DFT results

F/4H-SiC(11-20) at 11.2 F per nm², starting from the bare surface, reaction F(g) → F(surface), A = 1.07 nm² per surface cell; HSE06//r2SCAN+rVV10 (remark: r2SCAN+rVV10 missed its lab check on metals; a rebuilt layer, which a real surface needn't reach); cumulative average reaction energy up to this coverage, starting from zero: -5.21 eV
Ru(10-10) slab, initially bare, with F surface coverage of 13.1 atoms per square nanometre, reaction HF(g) → F(surface) + 1/2 H2(g), A = 0.92 nm² per surface cell; r2SCAN+rVV10 (remark: this method missed its lab check; r2SCAN+rVV10's magnetism here may be an artefact); cumulative average reaction energy up to this coverage, starting from zero: -0.44 eV
Au(100) slab, initially bare, with H surface coverage of 17.8 atoms per square nanometre, reaction H(g) → H(surface), A = 1.34 nm² per surface cell; rev-vdW-DF2//r2SCAN+rVV10 (remark: r2SCAN+rVV10 missed its lab check; a rebuilt layer, which a real surface needn't reach); cumulative average reaction energy up to this coverage, starting from zero: -2.19 eV
GaN(10-10) with one NH2 on each top Ga and one H on each top N, after 2.0 NH2 per nm² are replaced by Cl, reaction NH2(surface) + HCl(g) → Cl(surface) + NH3(g), A = 0.99 nm² per surface cell; RPBE//r2SCAN+rVV10 (remark: not checked against measurements); cumulative average reaction energy up to this coverage, starting from zero: -1.08 eV; mean energy of reaction for raising the coverage from 1.0 per nm² to this value: -1.09 eV
Si(111) surface with every top-layer Si capped by one OH, after 2.6 OH per nm² are exchanged for Cl, reaction OH(surface) + 1/2 Cl2(g) → Cl(surface) + 1/2 O2(g) + 1/2 H2(g), A = 1.15 nm² per surface cell; r2SCAN+rVV10 (remark: this method missed its lab check on metals); cumulative average reaction energy up to this coverage, starting from zero: 1.34 eV
Ge(100)-(2×1) with each dimer capped by two H, one per atom, plus 3.1 adsorbed O per nm², reaction O(g) → O(surface), A = 1.28 nm² per surface cell; rev-vdW-DF2//r2SCAN+rVV10 (remark: r2SCAN+rVV10 missed its lab check on metals; a rebuilt layer, which a real surface needn't reach); cumulative average reaction energy up to this coverage, starting from zero: -5.69 eV
initially bare Nb(110), after adsorbing 1.1 S per nm², reaction H2S(g) → S(surface) + H2(g), 0.92 nm² cell; rev-vdW-DF2//r2SCAN+rVV10 (remark: r2SCAN+rVV10 missed its lab check); cumulative average reaction energy up to this coverage, starting from zero: -3.38 eV
initially clean ZrN(100) after adsorption of 14.3 H atoms per nm², reaction H(g) → H(surface), A = 0.84 nm² per surface cell; RPBE//r2SCAN+rVV10 (remark: not checked against measurements; a rebuilt layer, which a real surface needn't reach); cumulative average reaction energy up to this coverage, starting from zero: -2.23 eV